formula; symmetry; method; remark; magnetic moment per atom [μB/atom]
NbTe₄Zr; No. 12; r2SCAN+D4; the magnetic order is undecided; 0.03
Sc6As2S; C2/m; r2SCAN meta-GGA; the magnetic order is undecided; 0.00
MgNi₃Si₂; No. 194; r2SCAN meta-GGA; -; 0.00
Au₁₂Ca; No. 139; r2SCAN meta-GGA; -; 0.00